β-Si3N4 (P63/m), Ta on Si's site, charge 0, spin 1/2, about Cs symmetry by r2SCAN on HSE06 geometries → sum of N atomic spin populations 0.25 electrons, sum of Si atomic spin populations 0.14 electrons, sum of Ta atomic spin populations 0.60 electrons
sinoite (Si₂N₂O), complex formed by a nitrogen vacancy and a silicon vacancy (V_N–V_Si), Q = +1, S = 1, ~C1 by r2SCAN on HSE06 geometries → sum of N atomic spin populations 1.77 electrons, sum of O atomic spin populations 0.18 electrons, sum of Si atomic spin populations 0.05 electrons